DFT results

Compound	Symmetry	Method	Result
Y18MnMo5O36	P-1, no. 2	r2SCAN+U	density 5.31 g/cm³; energy above competing phases 5 meV/atom
W7HgTeSe	P4/nmm, no. 129	r2SCAN+rVV10	volume 18.7 Å³/atom
Bi2MgO4	P42/mbc	HSE06	calculated least direct gap 3.49 eV; calculated band gap with spin-orbit coupling 3.35 eV; density 7.39 g/cm³; energy above competing phases 8 meV/atom
NaMg4Ta9Zn2B24	P6/mmm, no. 191	r²SCAN	net moment 0.00 μB/atom